Task: estimate the rVV10 result for a sheet of InSb3STe5 (space group Cm) (2 layers) (remark: doubtful: the gap is so narrow that the bands may be inverted).
Answer: CBM effective mass 0.13 m0

Q: What does DFT (r2SCAN) give for MgNi5As2 (space group C2/m)?
A: The theoretical electronic band gap is 0.00 eV.

Q: What does DFT-PBEsol give for a zinc atom occupying a niobium lattice site in Ba₂LaNbO₆ (space group C2/m, monoclinic) (on 1 of 4 sublattice sites)?
A: The substitution energy E_sub is 10.21 eV.

Task: estimate the PBEsol+DMFT result for the (101̄0) surface of iron diboride (space group P6₃/mmc, hexagonal) (film thickness 7.2 Å).
Answer: largest paramagnetic-state d-shell local moment at long times 0.698 μB, max. instantaneous d moment 1.806 μB and mass enhancement m*/m 1.854